Calculated properties

PET-OMAD-S (machine-learned potential) run on Zn4Ni2ScY5 (#12), ε_biax = +2% in the (001) plane finished: energy relative to the unstrained cell = 6.065 meV/atom, mean in-plane stress, positive in tension = 2.354 GPa
PET-MAD-S 1.6 (machine-learned potential) run on Ag12AuSb3 (Fmm2) finished: bulk modulus = 87 GPa
r2SCAN meta-GGA run on PbRbCl3 (#148), (11-20) in-plane biaxial strain of +1.6%, no out-of-plane cell relaxation finished: energy relative to the unstrained cell = 1.299 meV/atom, mean in-plane stress, positive in tension = 0.484 GPa
HSE06 hybrid DFT run on α-Mg2C3, under 3 GPa pressure finished: volume = 12.1 Å³ per atom
SCAN+rVV10 run on PdHf3 (#223) finished: energy of formation = -0.36 eV per atom
PET-MAD-S 1.6 (machine-learned potential) run on SnInNi3S2 (#166), ε_biax = -1.5% in the (0001) plane finished: energy relative to the unstrained cell = 3.334 meV/atom, mean in-plane stress, positive in tension = -2.287 GPa
r2SCAN meta-GGA run on B6NAs5 (#25), in the B6NP5 lattice finished: mean distance to the nearest neighbour = 1.823 Å, mean distance from the As site to its 4 nearest neighbours = 1.962 Å
PET-MAD-S 1.6 (machine-learned potential) run on ordered Ga0.8Al0.2P0.4As0.6 (#44), ε_biax = +2.4% in the (010) plane finished: energy relative to the unstrained cell = 11.63 meV/atom, mean in-plane stress, positive in tension = 3.462 GPa
rev-vdW-DF2 run on GeSbF5 (#1) finished: energy of formation = -2.25 eV per atom
HSE06 hybrid DFT run on Si3GeSn2 (#156), ε_biax = -1% in the (0001) plane finished: density of states within about 0.4 eV of the Fermi level = 0.115 states/eV per atom
HSE06 hybrid DFT run on LiAsO2 (#129) finished: volume = 11.5 Å³ per atom
LAK run on ordered CdSnS0.5Te1.5 (#99) finished: reflectance at 589 nm = 43.43 %, refractive index at 193 nm = 1.211, extinction coefficient at 193 nm = 1.852